Rh in place of one Co atom 0.7 Å below the Si-terminated CoSi2(111) surface by rev-vdW-DF2 => height of Rh above the clean surface's top atoms -0.51 Å, displacement of Rh from the lattice site 0.18 Å, distance from Rh to the nearest Si 2.41 Å, Bader charge of Rh -1.34 e, largest displacement of a host atom 0.19 Å